Ca$_{2}$Sb in I4/mmm | PBE+D3 (remark: doubtful: it includes the strain energy of another functional's geometry) | enthalpy of formation: -0.97 eV atom⁻¹
Sn$_{3}$NiAu$_{2}$ in R$\bar{3}$c | GGA-PBE | enthalpy of formation: -0.07 eV atom⁻¹
galena (PbS) in Fm-3m | MACE-MPA-0 (machine-learned potential) | enthalpy of formation: -0.54 eV atom⁻¹; vs lab value: formation enthalpy -100.4 kJ/mol (298 K)
SbGaSe$_{2}$Te in R3m | vdW-DF-C09 (remark: doubtful: it includes the strain energy of another functional's geometry) | enthalpy of formation: -0.29 eV atom⁻¹